{"formula": "trigonal PtSeTe (11-20)", "sg": "P3m1", "case": "3.9 Å film", "xc": "PBE", "mean NN distance [angstrom]": 2.522, "distance between the top and bottom atomic planes of the slab [angstrom]": 2.455, "minimum nearest-neighbour distance [angstrom]": 2.512}
{"formula": "monoclinic Ga5AlPAs5", "sg": "Pm", "case": "neutral As-site vacancy (V_As) (site 5 of 5), 24-atom cell", "xc": "r2SCAN", "remark": "doubtful", "total spin magnetic moment of the cell [μ_B]": 0.333, "maximum spin magnetic moment on a single atom [μ_B]": 0.045}
{"formula": "MgO", "sg": "Fm-3m", "case": "neutral O vacancy, 54-atom cell, Mg-rich", "xc": "PET-OMat-S+D3(BJ) (machine-learned potential)", "E_f [eV]": 1.7}
{"formula": "Ba2IrO4", "sg": "I4/mmm", "case": "neutral Ba interstitial, 35-atom cell", "xc": "r²SCAN+D3(BJ)-ATM", "remark": "doubtful", "density of states within about 0.4 eV of the Fermi energy [states/eV per atom]": 0.310}
{"formula": "D022 VNi3 (100)", "case": "7.0 Å film", "xc": "r2SCAN", "density of states within about 0.2 eV of the Fermi energy [states/eV per atom]": 1.158}
{"formula": "B2 NiMn (110)", "case": "8.3 Å film", "xc": "r2SCAN", "work function φ [eV]": 4.5}
{"formula": "YCo2B2", "sg": "I4/mmm", "case": "(101) surface, 10.0 Å film", "xc": "PBE", "work function φ [eV]": 4.8}
{"formula": "rhombohedral WSSe", "sg": "R3m", "case": "2D sheet, 2 layers", "xc": "HSE06@PBE", "remark": "doubtful", "ionisation energy [eV]": 4.4}
{"formula": "monoclinic ordered Mg0.375Zn0.625O", "sg": "Cm", "case": "neutral Mg antisite on the Zn site (Mg_Zn) (site 1 of 4), 32-atom cell", "xc": "r2SCAN", "average outward displacement of the defect's nearest neighbors [angstrom]": -0.011, "largest host-atom relaxation distance [angstrom]": 0.029}
{"formula": "tetragonal silicon carbide", "sg": "I-4m2", "case": "neutral Si antisite on the C site (Si_C), under -1.2% of biaxial strain in the (001) plane, 32-atom cell, Si-rich", "xc": "MACE-MPA-0 (machine-learned potential)", "E_f [eV]": 3.9}
{"formula": "HfTiO4", "sg": "P-421m", "xc": "MACE-MPA-0 (machine-learned potential)", "average volume per atom [Å3/atom]": 12}
{"formula": "orthorhombic W2HfSnS8", "sg": "Pmm2", "xc": "r2SCAN", "density of states within about 0.4 eV of the Fermi energy [states/eV per atom]": 0.370}
{"formula": "tetragonal Y2Pd2Pb (100)", "sg": "P4/mbm", "case": "3.9 Å film", "xc": "r2SCAN", "remark": "doubtful", "density of states within about 0.2 eV of the Fermi energy [states/eV per atom]": 0.676}
{"formula": "rhombohedral ScLaBiFeO6", "sg": "R3", "xc": "PBE+U", "remark": "not the ground state", "net magnetic moment μ [Bohr magnetons per atom]": 0.5}
{"formula": "AgPd2AuSn2", "sg": "P-3m1", "case": "(10-10) surface, 16.1 Å film", "xc": "r2SCAN", "remark": "doubtful: the cells may differ in a second way, such as a distortion that only some of them made, so their differences needn't come from the stated change", "work function φ [eV]": 4.6}
{"formula": "cubic HfCoSi", "sg": "F-43m", "xc": "rev-vdW-DF2", "density of states within about 0.2 eV of the Fermi energy [states/eV per atom]": 1.396, "mean Fermi speed [10⁵ m/s]": 1.748, "spin polarization P close to the Fermi level [%]": -28.62, "maximum spin magnetic moment on a single atom [μ_B]": 0.468}
{"formula": "monoclinic ordered HfSnSe1.5S2.5", "sg": "Cm", "xc": "PBE+D3(BJ)", "average interlayer spacing [angstrom]": 5.872}
{"formula": "SbI3Cl8", "sg": "P-1", "case": "O substituting for Cl (site 2 of 4), 1 in 24", "xc": "r²SCAN+D3(BJ)", "remark": "doubtful", "substitution energy E_sub [eV]": 1.1}
{"formula": "In2GaSb3", "sg": "I-4m2", "case": "(100) surface, 4.6 Å film", "xc": "PBE", "surface energy per unit area [J/m^2]": 0.3}
{"formula": "orthorhombic RuMnO4", "sg": "Cmmm", "case": "Cl-on-O substitution (Cl_O) (next to 1 Mn and 2 Ru), 25% Cl", "xc": "PBEsol", "remark": "doubtful", "density of states within about 0.4 eV of the Fermi energy [states/eV per atom]": 0.489, "spin polarization P close to the Fermi level [%]": 21.07, "total spin magnetic moment of the cell [μ_B]": 1.967, "maximum spin magnetic moment on a single atom [μ_B]": 2.808}
{"formula": "trigonal Sn3SSe5", "sg": "P3m1", "case": "neutral Se-site vacancy (V_Se) (site 5 of 5), 36-atom cell, from the pure elements", "xc": "PET-OMAD-S (machine-learned potential)", "remark": "doubtful: it includes the strain energy of another functional's geometry", "E_f [eV]": 1.2}
{"formula": "rhombohedral ZnHfO3", "sg": "R3c", "xc": "SevenNet-l3i5 (machine-learned potential)", "average volume per atom [Å3/atom]": 12}
{"formula": "Ge3N4", "sg": "I-43d", "xc": "r²SCAN0", "calculated largest Eg near the Fermi energy [eV]": 4.531, "calculated ε(lowest unoccupied) − ε(highest occupied) [eV]": 4.531}
{"formula": "monoclinic BiSb3Se2S4", "sg": "Cm", "xc": "PBE+D4", "E_form [eV/atom]": -0.4}
{"formula": "orthorhombic InGa2P2As", "sg": "Imm2", "xc": "HSE06@PBE", "calculated band gap [eV]": 1.2}
{"formula": "InGaNAs", "case": "(11-20)-oriented film, about 7 Å thick (on the ordered crystal's own axes)", "xc": "r2SCAN", "electron affinity (EA) [eV]": 4.5}
{"formula": "tetragonal ordered MgSn0.5Si0.5N2", "sg": "I-4", "case": "In-on-Mg substitution (In_Mg) (site 1 of 2), under +3% of biaxial strain in the (001) plane, 10% In", "xc": "PW91", "calculated largest Eg near the Fermi energy [eV]": 1.689, "calculated ε(lowest unoccupied) − ε(highest occupied) [eV]": 0.000}
{"formula": "monoclinic ScAl5N6", "sg": "C2/m", "xc": "PBEsol", "calculated lowest direct bandgap [eV]": 3.156}
{"formula": "monoclinic ordered Sn0.5Ge0.5Sb2Te4", "sg": "C2/m", "case": "2D sheet, 1 layer", "xc": "PBE", "ionisation energy [eV]": 4.5}
{"formula": "monoclinic AgPS3 (010)", "sg": "C2/m", "case": "6.7 Å film", "xc": "PBEsol", "mean NN distance [angstrom]": 2.100, "distance between the top and bottom atomic planes of the slab [angstrom]": 6.935, "minimum nearest-neighbour distance [angstrom]": 1.981}
{"formula": "RhCo2Ni", "sg": "Pmm2", "xc": "PBE", "calculated band gap [eV]": 0.0}
{"formula": "ZrTiSi2", "sg": "Pmn21", "xc": "PBEsol", "remark": "without LO-TO splitting", "highest optical phonon frequency at Γ [cm-1]": 434}